First-principles data

gamma-Cu2V2O7 by r2SCAN+U, by a search for non-collinear orders -> net moment with spins free to turn 0.00 μB per formula unit
CaCu3HfTc3O12 (P21/m, #11) by r2SCAN+U, by a search for non-collinear orders -> net moment with spins free to turn 1.99 μB per formula unit
Ag3Fe3Sc2O3F12 (R32, #155) by r2SCAN, by a search for non-collinear orders -> net moment with spins free to turn 0.00 μB per formula unit
La2Fe3O7 (P21) by r2SCAN, by a search for non-collinear orders -> net moment with spins free to turn 0.00 μB per formula unit
MnFe6In4AlO18 (Pnnm, #58) by r2SCAN+U+rVV10, by a search for non-collinear orders -> net moment with spins free to turn 3.00 μB per formula unit
Mn3N4 (P-3m1, #164) by r2SCAN+rVV10, by a search for non-collinear orders -> net moment with spins free to turn 3.26 μB per formula unit
Ag3ZnFe3F14 (R-3m) by r2SCAN, by a search for non-collinear orders -> net moment with spins free to turn 0.00 μB per formula unit
Ti5V14O24 (P-3m1, #164) by r2SCAN+U, by a search for non-collinear orders -> net moment with spins free to turn 0.00 μB per formula unit